Simulation summary

formula & symmetry & system & functional & remark & result \\
\hline
isolated neutral Tc–Pd atom pair & - & unrestricted formalism, lowest electronic state obtained & scalar-relativistic PBE0 & unlike r2SCAN's & net number of unpaired spins (1.6 Å apart) 1 \\
shorted FeCAP made of (001)-oriented Pca21 Hf$_{0.5}$Zr$_{0.5}$O$_{2}$ and W(110) electrodes & - & 10 cation layers thick, ordered alloy, bcc W strained to match the film, abrupt interfaces, single domain, polarization referenced to cubic fluorite & r2SCAN+rVV10 & not checked against measurements & out-of-plane electric field in the film (negative if it opposes the polarization) 1.6 MV/cm \\
clean (110) surface of molybdenum & - & inhibitor layer of trimethoxy(propyl)silane (bound by Si(nPr)(OMe)3 → SiC5H13O2* + CH2O* + ½ H2), 1.54 nm² periodic slab, molecular surface concentration 0.7 nm⁻² & r2SCAN+rVV10 & the first product reacted further & work function 3.80 eV \\
amorphous Al2O3 with 7.2 OH per nm² & - & reaction O-H* + BuCN → O-(BuCN·H)* (BuCN = pentanenitrile), 1.11 nm² cell, gas at 10 Pa & transition-state theory on r2SCAN+rVV10 & this method missed its lab check on sticking probabilities; a higher saddle may lie on the way; one patch of a glass that a learned potential made; the slab has a lower form & Arrhenius activation energy of the reaction from the adsorbed state (250 °C) 1.25 eV; log10 of the prefactor of the reaction from the adsorbed state in s⁻¹ (250 °C) 11.6; log10 of the rate constant of the reaction from the adsorbed state in s⁻¹ (250 °C) -0.4; log10 of the reverse rate constant in s⁻¹ (250 °C) 5.2; log10 of the forward rate per site in s⁻¹, ignoring the reverse reaction (250 °C) -3.5 \\
a-InGaZnO (In:Ga:Zn = 3:2:1) & - & O atom (bonded to 2 In and 2 Ga; 2.47 Å from the defect) at an O vacancy holding two H (charge 0; as two H on metals; the missing O was bonded to 2 In and 1 Zn; nearest metals In at 2.0 Å, Zn at 2.3 Å, In at 2.4 Å, Ga at 2.8 Å and Ga at 3.4 Å) & r2SCAN & not checked against measurements; a learned potential made the glass; with the core hole its sign may differ & initial-state O 1s binding-energy shift (relative to its element's mean in the defect-free film) 0.42 eV; initial-state O 1s binding-energy shift (relative to the same atom without the defect) 0.07 eV \\
O-deficient, Ga-doped monoclinic Hf$_{0.5}$Zr$_{0.5}$O$_{2}$ (P21/c), 6.25% of cation sites holding Ga and 1.56% of O sites empty for charge neutrality & - & in-plane lattice fixed to the polar phase's (001) plane at +1% biaxial strain, most stable orientation of this phase, one Hf$_{15}$Zr$_{15}$Ga$_{2}$O$_{63}$ special quasirandom structure & r2SCAN+rVV10 & - & effective coordination number of Ga 5.2; mean bond length of Ga 1.979 Å; effective coordination number of Hf 6.6; mean bond length of Hf 2.117 Å; effective coordination number of Zr 6.5; mean bond length of Zr 2.123 Å \\
cubic intermetallic PtAl$_{2}$ & Fm$\bar{3}$m, no. 225 & interstitial O diffusion & RPBE on rescaled r2SCAN geometries & not checked against measurements; a lower, broken-up form of the interstitial isn't counted & migration barrier for diffusion in three dimensions (without zero-point energy) 0.20 eV; migration barrier for diffusion in three dimensions (with zero-point energy from r2SCAN) 0.18 eV \\
pristine cobalt (0001) substrate & - & surface Co atom (bonded to 9 Co, and to C and S of the adsorbate; 0.3 Å above the adsorbate-free surface's top heavy atom) beside reacted thiophene (rearranged), 1.19 nm⁻² coverage & r2SCAN+rVV10 & other products may be lower & shortest bond length Co-Co 2.41 Å; longest bond length Co-Co 2.62 Å; bond length Co-C (to the adsorbate) 1.96 Å; bond length Co-S (to the adsorbate) 2.25 Å \\
Si(CH$_{3}$)(OH)$_{2}$-OSiH$_{3}$ + H2O reaction (aqueous, H$_{3}$PO$_{4}$-assisted, Si-O cleavage, low-k OSG cluster model) & - & 3 added explicit waters, c(etchant) = 1 mol/L, along the associative path & LC-ωPBE-D3(BJ)/SMD//B3LYP-D4 & this method missed its lab check; the change with temperature is unreliable & log10 of the Eyring rate per bond in s⁻¹ (80 °C, 1 mol/L of etchant) -2.1; log10 of the Eyring rate per bond in s⁻¹ (160 °C, 1 mol/L of etchant) -1.1 \\
TiN (100), bare & - & reaction [C6H6N]* + Ru(C6H6)(chd) → [C6H6N]Ru(C6H6)* + chd (Ru(C6H6)(chd) = (benzene)(1,3-cyclohexadiene)ruthenium) at a full inhibitor layer of aniline (bound by aniline → C6H6N* + ½ H2; 4.5 per nm²), less one molecule per cell,, in-plane cell area 1.78 nm² & r2SCAN+rVV10 & an unconfirmed saddle; its electronic state is in doubt & reacting Ru-N distance at the transition state 2.21 Å; reacting Ru-C distance at the transition state (shortest of 4) 2.13 Å; reacting Ru-C distance at the transition state (longest of 4) 2.83 Å \\
oxygen interstitial defect in amorphous In-Ga-Zn oxide of metal composition In:Ga:Zn = 1:3:6 & - & at a site where it rests at charge 0 as a peroxide ion, with O bonded to Ga at 1.92 Å, Zn at 2.23 Å, and O bonded to Ga at 1.92 Å, Ga at 1.94 Å, Fermi level at the conduction band minimum, against ½O2 & DD-PBE0 & a learned potential made the glass; not checked against measurements, and a related check on crystals missed; one site in one model & formation energy (charge 0) 1.12 eV; formation energy (charge -2) -2.28 eV \\
gaseous MoI⁺ & - & quintet, cation of: molybdenum monoiodide & ωB97X-D3(BJ) & - & zero-point energy 0.017 eV; harmonic wavenumber 274 cm-1 \\
isolated neutral Cs–W atom pair & - & unrestricted formalism, lowest electronic state obtained & scalar-relativistic r2SCAN & - & expectation value of S² (1.5 Å apart) 3.76; expectation value of S² (1.6 Å apart) 3.77; expectation value of S² (1.8 Å apart) 3.78; expectation value of S² (2 Å apart) 8.78; expectation value of S² (2.2 Å apart) 8.80; expectation value of S² (2.4 Å apart) 8.81 \\
formation of the VBr⁺/Br⁻ ion pair in electron collisions with free VBr$_{2}$ molecules & - & - & r2SCAN-D4//ωB97X-D3(BJ) & not checked against measurements; an electronic state is unsure & thermochemical threshold energy at 0 K 8.20 eV \\
amorphous In-Ga-Zn oxide (In:Ga:Zn = 5:1:3) & - & H on metal at an O vacancy holding two H (charge 0) & LAK on r2SCAN geometries & such values missed their lab check, which had only other elements; a learned potential made the glass; some sites include a lasting rearrangement of the glass & size of the quadrupole coupling C_Q of ²H (mean over 8 sites) 0.053 MHz; size of the quadrupole coupling C_Q of ²H (lowest of 8 sites) 0.035 MHz; size of the quadrupole coupling C_Q of ²H (highest of 8 sites) 0.062 MHz; scatter (1σ) of the size of the quadrupole coupling C_Q of ²H (over 8 sites) 0.009 MHz \\
beta-Ga$_{2}$O$_{3}$ & - & N dopant on an O site next to a N dopant on an O site, charge +1, spin 1/2, on the O site with 3 Ga at a mean 1.87 Å and the O site with 3 Ga at a mean 1.87 Å, about C2h symmetry, nucleus: Ga with 3 O at 1.82 to 1.87 Å and 1 N at 1.97 Å, 1.97 Å from the atom with the most spin, mean of 4 alike & PBEsol on HSE06 geometries & this charge is never the stable one; the isotropic part lacks core polarization & isotropic ⁶⁹Ga hyperfine coupling a -2.08 MHz; axial ⁶⁹Ga hyperfine coupling b (A∥ = a + 2b) 5.85 MHz \\